First-principles data

DFT-r2SCAN predicts that substitutional tantalum on an iridium site in a-Ir45Ta55 (averaged over sites) (remark: this method missed its lab check; a learned potential made the glass; some hops end in hardly any well; only 1 site gave a value; sites were chosen for an easy hop of the host's atom) has a vacancy-hop activation energy relative to Ir self-diffusion (migration barrier difference minus binding energy) of -0.42 eV.